| Formula | Space group | System | Theory | Lowest optical phonon at the zone centre (negative if imaginary) [cm⁻¹] |
|---|---|---|---|---|
| tetragonal MgCd3Te4 | P-4m2 | - | HSE06 hybrid DFT | 34.62 |
| tetragonal InAlN2 | P-4m2 | at 6 GPa | DFT (PBEsol) | 201.4 |